First-principles data

formula & symmetry & theory & average DOS within approximately ±0.2 eV of the Fermi level [states/eV per atom] & spin polarization P close to the Fermi level [%] & highest spin moment of any atom [μ_B] \\
\hline
trigonal Ga2NiRh3 & #164 & BEEF-vdW & 0.814 & -46.11 & 0.725 \\